Calculated properties

r2SCAN+U run on Li₂Ni₃O₅ (C2/m, #12) (remark: the magnetic order is undecided) finished: magnetic moment per atom = 0.20 Bohr magnetons per atom